Simulation summary

Within PBEsol, WTi2O6 (C2, monoclinic) is found to have a lattice constant a of 10.01 Å, a lattice constant b of 5.723 Å, a lattice constant c of 6.522 Å, a density of 3.337 g/cm³, a mean distance to the nearest neighbour of 1.821 Å and a β of the conventional cell of 90.09 °. Within PBEsol+SOC, fluorite AmO2 (+2.25% biaxial strain in the (001) plane) (remark: doubtful) is found to have a density of states within about 0.2 eV of the Fermi level of 1.083 states/eV per atom. Zr3Ga3Al2 (Pmmm, orthorhombic) (-0.75% biaxial strain in the (100) plane) was studied in PBEsol, where its density of states within about 0.2 eV of the Fermi level equals 0.501 states/eV per atom, its energy relative to the unstrained cell equals 1.167 meV/atom and its mean in-plane stress, positive in tension equals -1.382 GPa. Within TM, Ce3Pt4Ge2Si2 (Immm, orthorhombic) (at 6 GPa) is found to have a net magnetic moment of 0.07 μB per atom. LuTe (P-6m2, hexagonal) (on the lattice of HfTe) was studied in PBEsol, where its calculated band gap equals 0.00 eV. Within r2SCAN+rVV10+SOC, Ba2Ag4InSi3 (P-4m2, tetragonal) is found to have a density of states within about 0.2 eV of the Fermi level of 0.458 states/eV per atom. Within MACE-MPA-0 (machine-learned potential), TiVCrN3 (P3m1) is found to have a lowest optical phonon at the zone centre (negative if imaginary) of 114.1 cm⁻¹. Nb3TeBr7 (P3m1, trigonal) (on the lattice of Nb3TeI7) was studied in TASK, where its mean electron effective mass equals 2.85 electron masses.